Computed values

Crystal, Method, Remark, Result
a single Ta adatom on Mo(110) under 3% of biaxial tension, r2SCAN+rVV10, -, nearest Mo neighbor distance in the transition-state geometry of the most favorable hop 2.41 Å; height above the topmost atom of the clean surface at the saddle point of the lowest-barrier hop 1.87 Å; Bader partial charge at the lowest-barrier hop's transition state 0.24 e; size of the adatom's Hirshfeld spin moment at the activated state of the easiest hop 0.00 Bohr magnetons
one W adatom on W(110) with substitutional Mo at x = 0.25 in the first atomic layer, r2SCAN+rVV10, the added element's arrangement is assumed, nearest Mo neighbor distance in the transition-state geometry of the most favorable hop 2.35 Å; height above the topmost atom of the clean surface at the saddle point of the lowest-barrier hop 1.83 Å; Bader partial charge at the lowest-barrier hop's transition state -0.15 e; size of the adatom's Hirshfeld spin moment at the activated state of the easiest hop 0.00 Bohr magnetons
a single Ga adatom on bare β-Mo2N(001), rev-vdW-DF2, -, "shortest distance to an Mo atom at the most stable adsorption site 2.66 Å; height h at the preferred adsorption site, above the top atom of the clean surface 1.33 Å; Bader charge at the most stable site -0.13 e; unsigned Hirshfeld spin moment of the adatom in its ground-state adsorption site 0.00 Bohr magnetons"